compound & symmetry & system & method & remark & result \\
\hline
MoW2TaS8 & #156 & - & PBE+D3(BJ) & - & density of states within about 0.4 eV of the Fermi level 0.174 states/eV per atom \\
Si6C5Ge & #25 & neutral Ge antisite on the C site (site 1 of 3), 48-site supercell & DFT (r2SCAN) & - & density of states within about 0.4 eV of the Fermi level 0.069 states/eV per atom \\
RuSi2 & #225 & - & DFT (PBEsol) & - & density of states within about 0.4 eV of the Fermi level 0.634 states/eV per atom \\
NbSe2 & #194 & neutral Nb-site vacancy, 24-site supercell & PBE+D3(BJ) & - & density of states within about 0.4 eV of the Fermi level 0.604 states/eV per atom \\
BC8 Ge & - & substitutional B, 1 out of 32 & GFN1-xTB (tight binding) & - & density of states within about 0.4 eV of the Fermi level 0.199 states/eV per atom \\
Ge3Sn & P3m1 & Al substituting for Ge (next to 1 Ge and 3 Sn), 1 in 27 & DFT (PBE) & - & density of states within about 0.4 eV of the Fermi level 0.135 states/eV per atom \\
full-Heusler Pd2LiGe & - & neutral Ge antisite on the Pd site, 32-site supercell & DFT (PBEsol) & - & density of states within about 0.4 eV of the Fermi level 0.388 states/eV per atom \\
Al3Hf & #12 & Zr replacing Hf, 1 out of 8 & DFT (PBEsol) & - & density of states within about 0.4 eV of the Fermi level 0.271 states/eV per atom \\
WNbS3Se & #156 & neutral S-site vacancy (site 3 of 3), 24-site supercell & GFN1-xTB (tight binding) & - & density of states within about 0.4 eV of the Fermi level 0.532 states/eV per atom \\
Al9NbTi2 & #12 & - & vdW-DF-cx & - & density of states within about 0.4 eV of the Fermi level 0.350 states/eV per atom \\
Pt2GeSi & Pmma & neutral Ge-on-Pt antisite (next to 2 Ge and 4 Si), 32-atom cell & DFT (PBEsol) & - & density of states within about 0.4 eV of the Fermi level 0.312 states/eV per atom \\
PtZrSi2 & #51 & - & DFT (r2SCAN) & - & density of states within about 0.4 eV of the Fermi level 0.486 states/eV per atom \\
SrAs & P-62m & - & DFT (PBEsol) & - & density of states within about 0.4 eV of the Fermi level 0.103 states/eV per atom \\
TiZrSi2 & #11 & Zn replacing Si (next to 2 Si, 4 Ti and 3 Zr), with 25% zinc and +1% equibiaxial strain parallel to (100) in the ordered crystal's frame & DFT (r2SCAN) & - & density of states within about 0.4 eV of the Fermi level 0.553 states/eV per atom \\
In2Ag9Au & #123 & Cd replacing In, 1 out of 4 & DFT (r2SCAN) & doubtful & density of states within about 0.4 eV of the Fermi level 0.261 states/eV per atom \\
Ni6CoMn & #123 & - & DFT (r2SCAN) & - & density of states within about 0.4 eV of the Fermi level 0.838 states/eV per atom; spin polarisation near the Fermi level -64.19 %; largest spin moment on one atom 3.627 μB \\
Mo3NbSe8 & #25 & neutral Se-site vacancy (site 3 of 4), 24-site supercell & r2SCAN+D3(BJ) & - & density of states within about 0.4 eV of the Fermi level 0.351 states/eV per atom \\
Ru2Cl3Br3 & #38 & - & rVV10 & - & density of states within about 0.4 eV of the Fermi level 0.604 states/eV per atom; shear modulus (Hill average) 8.90 GPa; Young's modulus (Hill average) 23.58 GPa \\
Sn2CuAg5 & #25 & neutral interstitial O, 32-site supercell & DFT (r2SCAN) & - & density of states within about 0.4 eV of the Fermi level 0.255 states/eV per atom \\
VWS3Se & #156 & Sb replacing vanadium, 1 out of 4 & PBE+D3(BJ) & - & density of states within about 0.4 eV of the Fermi level 0.363 states/eV per atom \\
Ge5Si3C2 & Cm & - & DFT (PBEsol) & - & density of states within about 0.4 eV of the Fermi level 0.082 states/eV per atom \\
Zr4HfN5 & #71 & - & DFT-LDA & - & density of states within about 0.4 eV of the Fermi level 0.311 states/eV per atom \\
MoTaS3Se & #156 & Sb replacing S (site 1 of 3), 1 out of 12 & rev-vdW-DF2 & - & density of states within about 0.4 eV of the Fermi level 0.344 states/eV per atom \\
InTi2C & #194 & Mg replacing In, 1 out of 8 & r2SCAN+SOC & - & density of states within about 0.4 eV of the Fermi level 0.384 states/eV per atom \\
TiZrTe2Se2 & - & ultrathin sheet & DFT (PBE) & - & density of states within about 0.4 eV of the Fermi level 0.339 states/eV per atom; energy of mixing from ZrTiSe4 and ZrTiTe4 as such sheets 9.838 meV/atom \\
Ni4PtCo2Fe & #115 & neutral Co antisite on the Fe site, 32-site supercell & DFT (PBEsol) & - & density of states within about 0.4 eV of the Fermi level 1.153 states/eV per atom; spin polarisation near the Fermi level -54.59 %; net spin moment of the cell 34.78 μB; largest spin moment on one atom 2.691 μB \\
Pt4Ge3Si3 & #187 & neutral Ge-site vacancy (6-fold site), 30-site supercell & PW91 & - & density of states within about 0.4 eV of the Fermi level 0.348 states/eV per atom \\
α-Cr & - & substitutional Mo, 1 out of 32 & SCAN & doubtful & density of states within about 0.4 eV of the Fermi level 0.668 states/eV per atom \\
TiNb2Mo2N5 & P3m1 & neutral Ti-on-Mo antisite (site 1 of 2), 40-atom cell & DFT (r2SCAN) & - & density of states within about 0.4 eV of the Fermi level 0.294 states/eV per atom \\
Mg2Cd4S3Se3 & #164 & - & DFT (PBE) & doubtful & density of states within about 0.4 eV of the Fermi level 0.081 states/eV per atom \\
Fe2Li2PAs & #99 & - & DFT (PBE) & - & density of states within about 0.4 eV of the Fermi level 0.548 states/eV per atom \\
Cu9NiPt2 & #123 & Au replacing Cu (site 4 of 4), dopant: Au, 11.1% & DFT (PBE) & doubtful & density of states within about 0.4 eV of the Fermi level 0.475 states/eV per atom \\